Relaxed structures from a DFT study of SiMe3Cl adsorbed on chlorinated α-Al2O3(0001), with 5.1 terminal Cl and 5.1 bridging OH per nm²

They can include metastable forms and reference structures, such as a clean host or a free molecule. Learned potentials proposed many of the starting structures, and made any amorphous part.

A slab (Al56C3Cl15H23O84Si), relaxed in r2SCAN+rVV10 with the first 49 atoms held:
182
Lattice="12.5758 0 0 -6.2879 10.891 0 0 0 33" pbc="T T F"
Cl 7.958 1.451 5
Cl 3.473 2.996 5
Cl -1.035 4.543 5
Cl 7.07 6.114 5
Cl 2.557 7.667 5
Cl -1.926 9.218 5
Cl 6.163 10.778 5.001
H 1.761 1.189 6.833
H 9.84 2.751 6.829
H 5.354 4.301 6.833
H 0.86 5.86 6.831
H -3.632 7.416 6.831
H 4.453 8.972 6.831
H -0.038 10.528 6.832
Al 7.937 1.525 7.087
Al 3.446 3.079 7.087
Al -1.046 4.635 7.087
Al 7.04 6.192 7.087
Al 2.547 7.748 7.087
Al -1.944 9.303 7.087
Al 6.141 10.86 7.087
O 1.212 1.088 7.631
O 9.296 2.645 7.631
O 4.805 4.2 7.631
O 0.312 5.756 7.629
O -4.177 7.312 7.631
O 3.905 8.868 7.629
O -0.585 10.424 7.63
O 10.987 0.624 7.8
O 3.785 1.535 7.829
O 6.496 2.179 7.801
O -0.706 3.09 7.828
O 2.005 3.735 7.8
O 7.378 4.646 7.828
O -2.487 5.291 7.801
O 2.886 6.202 7.827
O 5.598 6.847 7.8
O -1.605 7.758 7.828
O 1.106 8.403 7.801
O 6.479 9.314 7.828
O -3.385 9.959 7.801
O 1.988 10.87 7.827
Al 5.338 1.126 8.641
Al 0.847 2.682 8.64
Al 8.931 4.238 8.641
Al 4.44 5.794 8.639
Al -0.051 7.349 8.64
Al -4.543 8.906 8.641
Al 3.542 10.462 8.64
Al 2.735 0.52 8.987
Al 10.819 2.076 8.988
Al 6.329 3.631 8.987
Al 1.836 5.187 8.986
Al -2.656 6.744 8.984
Al 5.429 8.302 8.987
Al 0.938 9.855 8.985
O 4.31 0.077 9.877
O 6.749 0.545 9.914
O 9.613 0.965 9.928
O -0.186 1.636 9.884
O 2.253 2.102 9.911
O 5.121 2.52 9.92
O 7.904 3.187 9.884
O 10.339 3.656 9.915
O 0.625 4.074 9.926
O 3.41 4.745 9.878
O 5.848 5.215 9.91
O 8.711 5.632 9.92
O -1.083 6.301 9.878
O 1.357 6.766 9.908
O 4.219 7.188 9.921
O 7 7.861 9.878
O -3.136 8.326 9.91
O -0.271 8.743 9.919
O 2.513 9.416 9.877
O 4.952 9.886 9.918
O -4.764 10.299 9.925
Al 12.564 0.008 10.746
Al 8.074 1.555 10.745
Al 3.58 3.113 10.732
Al -0.913 4.672 10.738
Al 7.173 6.228 10.73
Al 2.679 7.784 10.729
Al -1.809 9.336 10.733
Al 5.414 1.027 11.243
Al 0.911 2.59 11.25
Al 9.001 4.135 11.247
Al 4.508 5.697 11.244
Al 0.018 7.249 11.241
Al -4.478 8.814 11.242
Al 3.616 10.368 11.249
O 3.876 1.625 12.044
O 8.367 0.073 12.063
O 11.223 0.493 12.096
O 1.085 0.953 12.096
O 6.738 2.042 12.071
O 9.177 2.508 12.125
O -0.632 3.176 12.073
O 2.241 3.603 12.071
O 4.684 4.064 12.096
O 7.46 4.736 12.05
O -2.252 5.154 12.064
O 0.186 5.621 12.103
O 2.969 6.284 12.06
O 5.833 6.715 12.067
O 8.27 7.185 12.092
O -1.522 7.85 12.052
O 1.341 8.261 12.055
O 3.788 8.734 12.097
O 6.562 9.409 12.069
O -3.147 9.824 12.065
O -0.704 10.288 12.104
Al 2.663 0.512 12.98
Al 10.744 2.071 13.036
Al 6.256 3.624 12.994
Al 1.755 5.176 13.018
Al -2.733 6.742 12.983
Al 5.354 8.299 13.007
Al 0.871 9.841 13.003
Al 3.66 3.021 13.325
Al -0.86 4.578 13.338
Al 7.234 6.136 13.323
Al 2.748 7.679 13.319
Al -1.737 9.244 13.335
Al 8.147 1.459 13.352
Al -6.228 10.815 13.354
O 2.499 1.953 14.14
O 8.791 5.731 14.123
O 4.297 7.277 14.15
O 6.985 0.409 14.186
O 9.697 1.04 14.203
O 5.207 2.603 14.151
O -2.023 3.541 14.213
O 0.686 4.168 14.152
O 6.083 5.079 14.171
O 1.593 6.639 14.185
O -2.898 8.193 14.176
O -0.191 8.824 14.158
O 5.196 9.759 14.21
O -4.67 10.385 14.153
O -1.219 6.175 14.341
O 2.363 9.281 14.276
O -0.256 1.518 14.402
O 7.775 3.053 14.366
O 3.291 4.593 14.374
O 6.873 7.721 14.36
O -2.099 10.833 14.357
Al 5.543 1.062 14.896
Al 1.109 2.656 14.901
Al 9.1 4.208 14.905
Al 4.639 5.731 14.89
Al 0.145 7.28 14.896
Al -4.341 8.839 14.886
Al 3.726 10.362 14.909
H -1.774 6.09 15.135
H 1.873 9.157 15.11
H -2.665 10.733 15.142
H -0.796 1.422 15.22
H 7.21 2.963 15.154
H 2.821 4.383 15.216
H 6.337 7.595 15.164
Cl 1.804 3.107 16.86
Cl 5.556 1.156 16.989
Cl 8.813 4.543 16.962
Cl 4.725 5.873 16.977
Cl 0.053 7.297 16.989
Cl -4.345 8.947 16.981
Cl 3.41 9.92 16.951
Cl 11.1 2.125 17.069
H 1.025 0.693 18.823
H 5.983 10.419 18.82
Si 11.433 1.819 19.159
C 0.076 0.434 19.294
H 0.443 3.71 19.334
H 9.362 0.495 19.432
H 9.052 2.224 19.626
H -1.226 4.246 19.559
C 9.759 1.421 19.845
C -0.516 3.447 19.782
H 0.272 0.208 20.346
H 9.822 1.314 20.932
H -0.387 3.402 20.867

A slab (Al56C3Cl15H23O84Si), relaxed in r2SCAN+rVV10 with the first 49 atoms held:
182
Lattice="12.5758 0 0 -6.2879 10.891 0 0 0 33" pbc="T T F"
Cl 7.958 1.451 5
Cl 3.473 2.996 5
Cl -1.035 4.543 5
Cl 7.07 6.114 5
Cl 2.557 7.667 5
Cl -1.926 9.218 5
Cl 6.163 10.778 5.001
H 1.761 1.189 6.833
H 9.84 2.751 6.829
H 5.354 4.301 6.833
H 0.86 5.86 6.831
H -3.632 7.416 6.831
H 4.453 8.972 6.831
H -0.038 10.528 6.832
Al 7.937 1.525 7.087
Al 3.446 3.079 7.087
Al -1.046 4.635 7.087
Al 7.04 6.192 7.087
Al 2.547 7.748 7.087
Al -1.944 9.303 7.087
Al 6.141 10.86 7.087
O 1.212 1.088 7.631
O 9.296 2.645 7.631
O 4.805 4.2 7.631
O 0.312 5.756 7.629
O -4.177 7.312 7.631
O 3.905 8.868 7.629
O -0.585 10.424 7.63
O 10.987 0.624 7.8
O 3.785 1.535 7.829
O 6.496 2.179 7.801
O -0.706 3.09 7.828
O 2.005 3.735 7.8
O 7.378 4.646 7.828
O -2.487 5.291 7.801
O 2.886 6.202 7.827
O 5.598 6.847 7.8
O -1.605 7.758 7.828
O 1.106 8.403 7.801
O 6.479 9.314 7.828
O -3.385 9.959 7.801
O 1.988 10.87 7.827
Al 5.338 1.126 8.641
Al 0.847 2.682 8.64
Al 8.931 4.238 8.641
Al 4.44 5.794 8.639
Al -0.051 7.349 8.64
Al -4.543 8.906 8.641
Al 3.542 10.462 8.64
Al 2.735 0.52 8.986
Al 10.819 2.077 8.985
Al 6.328 3.632 8.988
Al 1.838 5.187 8.986
Al -2.656 6.743 8.986
Al 5.429 8.3 8.984
Al 0.937 9.857 8.986
O 4.309 0.08 9.878
O 6.749 0.551 9.918
O 9.608 0.964 9.924
O -0.182 1.633 9.877
O 2.257 2.101 9.914
O 5.121 2.52 9.929
O 7.898 3.192 9.884
O 10.337 3.658 9.911
O 0.63 4.076 9.919
O 3.412 4.743 9.883
O 5.847 5.212 9.914
O 8.708 5.63 9.927
O -1.082 6.301 9.878
O 1.356 6.77 9.91
O 4.219 7.188 9.919
O 7.001 7.858 9.879
O -3.136 8.323 9.908
O -0.273 8.743 9.922
O 2.509 9.417 9.878
O 4.948 9.882 9.909
O -4.763 10.299 9.92
Al 12.563 0.002 10.734
Al 8.072 1.564 10.745
Al 3.582 3.111 10.744
Al -0.912 4.669 10.732
Al 7.17 6.228 10.738
Al 2.681 7.784 10.729
Al -1.813 9.34 10.729
Al 5.412 1.033 11.249
Al 0.922 2.583 11.243
Al 8.995 4.146 11.25
Al 4.509 5.691 11.246
Al 0.016 7.253 11.243
Al -4.474 8.805 11.242
Al 3.606 10.37 11.241
O -0.617 3.181 12.044
O 2.968 6.291 12.05
O 8.358 0.074 12.069
O 11.225 0.489 12.065
O 1.091 0.953 12.105
O 3.874 1.628 12.063
O 6.731 2.049 12.095
O 9.169 2.509 12.095
O 2.245 3.598 12.07
O 4.685 4.064 12.125
O 7.451 4.732 12.073
O -2.252 5.159 12.071
O 0.192 5.621 12.096
O 5.831 6.71 12.063
O 8.269 7.178 12.103
O -1.523 7.84 12.06
O 1.341 8.271 12.067
O 3.778 8.741 12.091
O 6.562 9.406 12.053
O -3.151 9.817 12.055
O -0.704 10.289 12.097
Al 2.666 0.505 13.003
Al 10.746 2.068 12.98
Al 6.252 3.627 13.036
Al 1.763 5.18 12.993
Al -2.737 6.732 13.017
Al 5.35 8.298 12.984
Al 0.861 9.854 13.007
Al -0.833 4.577 13.326
Al 7.223 6.134 13.337
Al 2.742 7.692 13.322
Al -1.744 9.235 13.32
Al -6.229 10.8 13.336
Al 8.144 1.479 13.352
Al 3.655 3.014 13.351
O -1.993 3.51 14.141
O 4.298 7.287 14.122
O 6.992 0.424 14.21
O 9.701 1.051 14.152
O 2.492 1.965 14.186
O 5.205 2.594 14.202
O 0.715 4.159 14.151
O 6.059 5.097 14.211
O 8.769 5.725 14.152
O 1.591 6.635 14.171
O -2.899 8.195 14.186
O -0.195 8.832 14.15
O 5.184 9.75 14.178
O -4.683 10.38 14.159
O 6.863 7.731 14.338
O -2.129 10.836 14.276
O -0.303 1.498 14.358
O 7.827 3.074 14.398
O 3.282 4.608 14.366
O -1.202 6.149 14.375
O 2.38 9.277 14.36
Al 5.522 1.026 14.911
Al 1.051 2.618 14.895
Al 9.191 4.212 14.899
Al 4.606 5.764 14.906
Al 0.147 7.286 14.89
Al -4.348 8.835 14.896
Al 3.74 10.396 14.888
H 11.707 1.399 15.143
H 6.31 7.646 15.134
H -2.619 10.712 15.109
H 7.289 2.975 15.216
H 2.714 4.52 15.152
H -1.675 5.943 15.214
H 1.844 9.151 15.163
Cl 9.858 4.647 16.869
Cl 5.204 0.574 16.951
Cl 1.069 2.715 16.989
Cl 6.565 3.676 17.037
Cl 4.304 6.109 16.961
Cl 0.228 7.421 16.978
Cl -4.448 8.838 16.989
Cl 3.723 10.509 16.983
H 8.948 2.298 18.946
H 7.611 1.139 18.954
Si 6.78 3.449 19.15
H 8.362 5.344 19.311
H 4.686 2.15 19.351
C 7.982 2.065 19.398
H 6.685 5.887 19.444
H 4.382 3.888 19.462
C 7.386 5.1 19.731
C 5.066 3.089 19.753
H 8.141 1.89 20.465
H 5.063 3.022 20.844
H 7.47 5.104 20.821

A slab (Al56C3Cl15H23O84Si), relaxed in r2SCAN+rVV10 with the first 49 atoms held:
182
Lattice="12.5758 0 0 -6.2879 10.891 0 0 0 33" pbc="T T F"
Cl 7.958 1.451 5
Cl 3.473 2.996 5
Cl -1.035 4.543 5
Cl 7.07 6.114 5
Cl 2.557 7.667 5
Cl -1.926 9.218 5
Cl 6.163 10.778 5.001
H 1.761 1.189 6.833
H 9.84 2.751 6.829
H 5.354 4.301 6.833
H 0.86 5.86 6.831
H -3.632 7.416 6.831
H 4.453 8.972 6.831
H -0.038 10.528 6.832
Al 7.937 1.525 7.087
Al 3.446 3.079 7.087
Al -1.046 4.635 7.087
Al 7.04 6.192 7.087
Al 2.547 7.748 7.087
Al -1.944 9.303 7.087
Al 6.141 10.86 7.087
O 1.212 1.088 7.631
O 9.296 2.645 7.631
O 4.805 4.2 7.631
O 0.312 5.756 7.629
O -4.177 7.312 7.631
O 3.905 8.868 7.629
O -0.585 10.424 7.63
O 10.987 0.624 7.8
O 3.785 1.535 7.829
O 6.496 2.179 7.801
O -0.706 3.09 7.828
O 2.005 3.735 7.8
O 7.378 4.646 7.828
O -2.487 5.291 7.801
O 2.886 6.202 7.827
O 5.598 6.847 7.8
O -1.605 7.758 7.828
O 1.106 8.403 7.801
O 6.479 9.314 7.828
O -3.385 9.959 7.801
O 1.988 10.87 7.827
Al 5.338 1.126 8.641
Al 0.847 2.682 8.64
Al 8.931 4.238 8.641
Al 4.44 5.794 8.639
Al -0.051 7.349 8.64
Al -4.543 8.906 8.641
Al 3.542 10.462 8.64
Al 2.735 0.52 8.987
Al 10.819 2.076 8.985
Al 6.328 3.632 8.986
Al 1.837 5.188 8.986
Al -2.655 6.744 8.986
Al 5.43 8.3 8.986
Al 0.938 9.855 8.986
O 4.308 0.078 9.879
O 6.746 0.546 9.912
O 9.61 0.964 9.922
O -0.184 1.634 9.879
O 2.255 2.102 9.912
O 5.119 2.52 9.923
O 7.901 3.19 9.879
O 10.339 3.658 9.912
O 0.627 4.076 9.922
O 3.41 4.746 9.879
O 5.848 5.214 9.912
O 8.711 5.632 9.923
O -1.082 6.302 9.879
O 1.357 6.769 9.911
O 4.22 7.188 9.922
O 7.003 7.858 9.879
O -3.135 8.325 9.912
O -0.271 8.743 9.922
O 2.511 9.414 9.879
O 4.95 9.881 9.911
O -4.763 10.299 9.923
Al 12.562 0.004 10.736
Al 8.071 1.559 10.736
Al 3.58 3.115 10.737
Al -0.912 4.671 10.736
Al 7.173 6.227 10.736
Al 2.682 7.783 10.736
Al -1.81 9.338 10.736
Al 5.408 1.03 11.245
Al 0.917 2.586 11.244
Al 9.001 4.141 11.244
Al 4.51 5.697 11.244
Al 0.018 7.253 11.244
Al -4.473 8.809 11.245
Al 3.611 10.365 11.244
O 8.36 0.068 12.056
O 11.224 0.488 12.068
O 1.087 0.955 12.101
O 3.869 1.624 12.058
O 6.733 2.044 12.068
O 9.172 2.51 12.102
O -0.623 3.18 12.057
O 2.242 3.6 12.069
O 4.68 4.066 12.102
O 7.462 4.736 12.057
O -2.25 5.155 12.068
O 0.189 5.622 12.101
O 2.97 6.292 12.057
O 5.835 6.712 12.069
O 8.274 7.178 12.102
O -1.521 7.847 12.056
O 1.343 8.267 12.068
O 3.782 8.734 12.101
O 6.563 9.403 12.057
O -3.148 9.823 12.068
O -0.709 10.29 12.102
Al 2.659 0.513 13
Al 10.744 2.068 12.999
Al 6.253 3.624 12.999
Al 1.761 5.181 13
Al -2.73 6.736 12.999
Al 5.354 8.292 13
Al 0.863 9.847 12.999
Al 8.14 1.463 13.334
Al 3.649 3.02 13.337
Al -0.842 4.575 13.335
Al 7.242 6.132 13.336
Al 2.751 7.687 13.336
Al -1.741 9.242 13.335
Al -6.233 10.799 13.335
O 6.983 0.411 14.18
O 9.692 1.05 14.152
O 2.492 1.968 14.181
O 5.202 2.605 14.153
O -1.999 3.523 14.181
O 0.71 4.162 14.153
O 6.086 5.078 14.179
O 8.794 5.717 14.154
O 1.593 6.635 14.181
O 4.303 7.273 14.152
O -2.898 8.19 14.179
O -0.188 8.829 14.153
O 5.186 9.747 14.18
O -4.681 10.385 14.151
O -0.31 1.499 14.355
O 7.775 3.054 14.356
O 3.285 4.611 14.36
O -1.209 6.166 14.353
O 6.878 7.721 14.361
O 2.385 9.278 14.357
O -2.108 10.832 14.355
Al 5.54 1.061 14.895
Al 1.05 2.619 14.897
Al 9.134 4.174 14.894
Al 4.646 5.732 14.898
Al 0.151 7.286 14.897
Al -4.338 8.844 14.896
Al 3.745 10.399 14.897
H 11.724 1.39 15.157
H 7.23 2.946 15.155
H 2.742 4.503 15.16
H -1.752 6.059 15.154
H 6.332 7.612 15.16
H 1.842 9.17 15.157
H -2.647 10.721 15.158
Cl 5.534 1.142 16.981
Cl 1.041 2.705 16.983
Cl 9.123 4.259 16.983
Cl 4.664 5.831 16.984
Cl 0.134 7.366 16.984
Cl -4.319 8.951 16.982
Cl 3.74 10.492 16.983
H 6.248 3.653 18.665
H 7.271 6.534 18.687
H 7.606 3.061 19.628
H 8.699 6.098 19.628
C 6.609 3.505 19.685
C 7.65 6.398 19.701
H 5.946 2.789 20.176
H 7.607 7.364 20.208
Si 6.657 5.116 20.61
Cl 4.7 5.821 20.722
H 8.287 4.504 22.352
C 7.263 4.886 22.352
H 6.638 4.176 22.894
H 7.255 5.83 22.9

A slab (Al56C3Cl15H23O84Si), relaxed in r2SCAN+rVV10 with the first 49 atoms held:
182
Lattice="12.5758 0 0 -6.2879 10.891 0 0 0 33" pbc="T T F"
Cl 7.958 1.451 5
Cl 3.473 2.996 5
Cl -1.035 4.543 5
Cl 7.07 6.114 5
Cl 2.557 7.667 5
Cl -1.926 9.218 5
Cl 6.163 10.778 5.001
H 1.761 1.189 6.833
H 9.84 2.751 6.829
H 5.354 4.301 6.833
H 0.86 5.86 6.831
H -3.632 7.416 6.831
H 4.453 8.972 6.831
H -0.038 10.528 6.832
Al 7.937 1.525 7.087
Al 3.446 3.079 7.087
Al -1.046 4.635 7.087
Al 7.04 6.192 7.087
Al 2.547 7.748 7.087
Al -1.944 9.303 7.087
Al 6.141 10.86 7.087
O 1.212 1.088 7.631
O 9.296 2.645 7.631
O 4.805 4.2 7.631
O 0.312 5.756 7.629
O -4.177 7.312 7.631
O 3.905 8.868 7.629
O -0.585 10.424 7.63
O 10.987 0.624 7.8
O 3.785 1.535 7.829
O 6.496 2.179 7.801
O -0.706 3.09 7.828
O 2.005 3.735 7.8
O 7.378 4.646 7.828
O -2.487 5.291 7.801
O 2.886 6.202 7.827
O 5.598 6.847 7.8
O -1.605 7.758 7.828
O 1.106 8.403 7.801
O 6.479 9.314 7.828
O -3.385 9.959 7.801
O 1.988 10.87 7.827
Al 5.338 1.126 8.641
Al 0.847 2.682 8.64
Al 8.931 4.238 8.641
Al 4.44 5.794 8.639
Al -0.051 7.349 8.64
Al -4.543 8.906 8.641
Al 3.542 10.462 8.64
Al 2.734 0.52 8.989
Al 10.82 2.075 8.987
Al 6.328 3.632 8.987
Al 1.837 5.187 8.985
Al -2.657 6.744 8.983
Al 5.429 8.301 8.988
Al 0.938 9.856 8.984
O 4.308 0.078 9.879
O 6.748 0.546 9.913
O 9.613 0.965 9.926
O -0.183 1.632 9.884
O 2.255 2.1 9.915
O 5.119 2.52 9.924
O 7.901 3.188 9.882
O 10.337 3.658 9.909
O 0.629 4.074 9.921
O 3.411 4.745 9.879
O 5.849 5.215 9.913
O 8.709 5.633 9.921
O -1.083 6.301 9.873
O 1.357 6.768 9.904
O 4.22 7.188 9.921
O 6.999 7.861 9.884
O -3.138 8.326 9.911
O -0.272 8.745 9.917
O 2.513 9.416 9.877
O 4.954 9.885 9.919
O -4.766 10.298 9.93
Al 8.073 1.556 10.741
Al 3.58 3.114 10.739
Al -0.911 4.67 10.727
Al 7.172 6.229 10.737
Al 2.68 7.784 10.727
Al -1.811 9.337 10.731
Al 12.564 0.006 10.752
Al 5.409 1.029 11.245
Al 8.999 4.138 11.243
Al 4.51 5.698 11.245
Al 0.017 7.253 11.235
Al -4.479 8.812 11.249
Al 3.616 10.366 11.249
Al 0.916 2.585 11.25
O -0.632 3.179 12.047
O -1.521 7.85 12.044
O 1.341 8.263 12.05
O 8.366 0.074 12.06
O 11.225 0.489 12.093
O 1.089 0.949 12.114
O 3.872 1.623 12.061
O 6.735 2.044 12.07
O 9.175 2.51 12.113
O 2.245 3.598 12.071
O 4.682 4.066 12.103
O 7.462 4.736 12.058
O -2.256 5.157 12.062
O 0.185 5.626 12.086
O 2.968 6.287 12.056
O 5.832 6.714 12.074
O 8.269 7.178 12.1
O 3.788 8.734 12.098
O 6.562 9.406 12.087
O -3.151 9.825 12.069
O -0.705 10.289 12.1
Al 2.663 0.508 13.007
Al 10.75 2.074 13.018
Al 6.254 3.624 12.998
Al 1.754 5.182 13.001
Al -2.731 6.737 12.989
Al 5.347 8.299 13.02
Al 0.871 9.843 12.998
Al 8.145 1.464 13.342
Al 3.655 3.022 13.34
Al -0.856 4.582 13.315
Al 7.237 6.133 13.333
Al 2.743 7.682 13.318
Al -1.735 9.241 13.324
Al -6.229 10.807 13.368
O 0.688 4.169 14.11
O 6.985 0.414 14.184
O 9.699 1.062 14.188
O 2.499 1.957 14.18
O 5.207 2.604 14.159
O -2.003 3.535 14.183
O 6.08 5.08 14.178
O 8.789 5.724 14.157
O 1.588 6.639 14.177
O 4.289 7.278 14.153
O -2.894 8.188 14.154
O -0.191 8.827 14.153
O 5.17 9.77 14.231
O -4.676 10.372 14.191
O -1.216 6.172 14.334
O 2.361 9.278 14.272
O -2.104 10.829 14.348
O -0.27 1.546 14.372
O 7.773 3.06 14.356
O 3.287 4.599 14.383
O 6.866 7.722 14.368
Al 5.54 1.058 14.894
Al 1.097 2.678 14.903
Al 9.129 4.18 14.893
Al 4.636 5.734 14.892
Al 0.145 7.282 14.893
Al -4.324 8.813 14.904
Al 3.694 10.392 14.917
H 7.218 2.958 15.149
H -1.762 6.076 15.133
H 1.856 9.184 15.102
H -2.647 10.717 15.147
H -0.77 1.369 15.192
H 2.781 4.422 15.213
H 6.346 7.575 15.178
Cl 1.606 3.358 16.854
Cl 3.066 10.237 16.934
Cl -0.004 0.35 17.038
Cl 5.476 1.123 16.987
Cl 9.122 4.224 16.99
Cl 4.765 5.919 16.978
Cl 0.054 7.303 16.984
Cl -4.135 8.637 16.989
H 10.257 1.725 19
H -0.971 2.869 19.002
Si -0.161 0.547 19.157
H 1.941 1.838 19.331
H 2.244 0.098 19.419
C 11.231 1.942 19.441
H 6.193 8.996 19.431
H 4.521 9.568 19.362
C 1.566 0.895 19.73
C 5.516 9.793 19.747
H 11.091 2.106 20.512
H 1.589 0.952 20.822
H 5.471 9.785 20.84
